- MgCd7Te8 (#216), electrons in the conduction band: r2SCAN with spin–orbit coupling Seebeck coefficient at 300 K (doping 1e+18 per cm³) -211 μV/K, Seebeck coefficient at 300 K (doping 1e+19 per cm³) -71 μV/K
- magnesium tetraboride (#62): r2SCAN rms displacement at 298 K (Mg, a) 0.086 Å, rms displacement at 298 K (Mg, b) 0.119 Å, rms displacement at 298 K (Mg, c) 0.070 Å, rms displacement at 298 K (B, a) 0.065 Å, rms displacement at 298 K (B, b) 0.059 Å, rms displacement at 298 K (B, c) 0.064 Å
- ruthenium(III) bromide (#193): r2SCAN+rVV10 rms displacement at 298 K (Ru, c) 0.115 Å, rms displacement at 298 K (Ru, perpendicular to c) 0.116 Å, rms displacement at 298 K (Br, c) 0.125 Å, rms displacement at 298 K (Br, perpendicular to c) 0.141 Å
- GeOF2 (#52), hole-type charge carriers: r2SCAN with spin–orbit coupling (remark: The holes are so heavy that they may hop rather than move in bands, which the calculation assumes) highest power factor over relaxation time (300 K) 17 ×10¹⁰ W/(m K² s), highest power factor over relaxation time (600 K) 18 ×10¹⁰ W/(m K² s), highest power factor over relaxation time (900 K) 18 ×10¹⁰ W/(m K² s)